Hg₃ZnS₂Te₂ in No. 156
functional: r2SCAN
reflectance at 589 nm: 28.72 %
refractive index at 589 nm: 3.200
extinction coefficient at 589 nm: 0.563
refractive index at 193 nm: 1.920
extinction coefficient at 193 nm: 1.917